Simulation summary

| Compound | Space group | Method | ΔHf [eV per atom] |
|---|---|---|---|
| HfTiCu4In2 | P4/mmm | SCAN | -0.22 |